Computed values

Al4SnS7 in Pc
functional: r²SCAN shifted to the HSE06 gap
onset of direct absorption at 1 per μm: 3.95 eV
calculated onset above band gap: 0.27 eV
onset of direct absorption at 10 per μm: 4.03 eV
direct absorption at 589 nm: 0.00 per μm
efficiency of an ideal solar cell 0.5 μm thick by direct absorption: 0.1 %

In(HF₂)F₂ in C2/c
functional: r²SCAN+rVV10 shifted to the HSE06 gap
onset of direct absorption at 1 per μm: 6.77 eV
calculated onset above band gap: 0.12 eV
onset of direct absorption at 10 per μm: 7.64 eV
direct absorption at 589 nm: 0.00 per μm
efficiency of an ideal solar cell 0.5 μm thick by direct absorption: 0.0 %

CaPb₂TeO₆ in P2₁/c
functional: r²SCAN shifted to the HSE06 gap
onset of direct absorption at 1 per μm: 4.35 eV
calculated onset above band gap: 0.00 eV
onset of direct absorption at 10 per μm: 4.57 eV
direct absorption at 589 nm: 0.00 per μm
efficiency of an ideal solar cell 0.5 μm thick by direct absorption: 0.0 %

Rb₂PbW₃O₁₂ in R3̄m
functional: r²SCAN shifted to the HSE06 gap
onset of direct absorption at 1 per μm: 3.92 eV
calculated onset above band gap: 0.10 eV
onset of direct absorption at 10 per μm: 4.00 eV
direct absorption at 589 nm: 0.00 per μm
efficiency of an ideal solar cell 0.5 μm thick by direct absorption: 0.1 %

LaWBO₆ in P2₁
functional: r²SCAN shifted to the HSE06 gap
onset of direct absorption at 1 per μm: 5.81 eV
calculated onset above band gap: 0.32 eV
onset of direct absorption at 10 per μm: 6.17 eV
direct absorption at 589 nm: 0.00 per μm
efficiency of an ideal solar cell 0.5 μm thick by direct absorption: 0.0 %

ScI₃ in R3̄
functional: r²SCAN shifted to the HSE06 gap with spin–orbit coupling
onset of direct absorption at 1 per μm: 2.99 eV
calculated onset above band gap: 0.30 eV
onset of direct absorption at 10 per μm: 3.09 eV
direct absorption at 589 nm: 0.00 per μm
efficiency of an ideal solar cell 0.5 μm thick by direct absorption: 4.1 %

C₁₀H₂₃N₂O₂PS₂ in P1̄
functional: r²SCAN+rVV10 shifted to the HSE06 gap
onset of direct absorption at 1 per μm: 4.96 eV
calculated onset above band gap: 0.15 eV
onset of direct absorption at 10 per μm: 5.08 eV
direct absorption at 589 nm: 0.00 per μm
efficiency of an ideal solar cell 0.5 μm thick by direct absorption: 0.0 %

C7H4FO5PZn2 in P21/c
functional: r²SCAN+rVV10 shifted to the HSE06 gap
onset of direct absorption at 1 per μm: 4.67 eV
calculated onset above band gap: 0.00 eV
onset of direct absorption at 10 per μm: 4.72 eV
direct absorption at 589 nm: 0.00 per μm
efficiency of an ideal solar cell 0.5 μm thick by direct absorption: 0.0 %

C₅H₅NO₃S in P2₁/c
functional: r²SCAN+rVV10 shifted to the HSE06 gap
onset of direct absorption at 1 per μm: 4.47 eV
calculated onset above band gap: 0.21 eV
onset of direct absorption at 10 per μm: 5.09 eV
direct absorption at 589 nm: 0.00 per μm
efficiency of an ideal solar cell 0.5 μm thick by direct absorption: 0.0 %

Li₂TlAg₃Br₆ in C2/m
functional: r²SCAN+rVV10 shifted to the HSE06 gap
onset of direct absorption at 1 per μm: 3.97 eV
calculated onset above band gap: 0.77 eV
onset of direct absorption at 10 per μm: 4.05 eV
direct absorption at 589 nm: 0.00 per μm
efficiency of an ideal solar cell 0.5 μm thick by direct absorption: 0.0 %

C₆H₁₁N₂O₄P in C222₁
functional: r²SCAN+rVV10 shifted to the HSE06 gap
onset of direct absorption at 1 per μm: 6.35 eV
calculated onset above band gap: 0.09 eV
onset of direct absorption at 10 per μm: 6.61 eV
direct absorption at 589 nm: 0.00 per μm
efficiency of an ideal solar cell 0.5 μm thick by direct absorption: 0.0 %

BaAg2HfF8 in P2/m
functional: r²SCAN shifted to the HSE06 gap
onset of direct absorption at 1 per μm: 5.82 eV
calculated onset above band gap: 1.48 eV
onset of direct absorption at 10 per μm: 7.21 eV
direct absorption at 589 nm: 0.00 per μm
efficiency of an ideal solar cell 0.5 μm thick by direct absorption: 0.0 %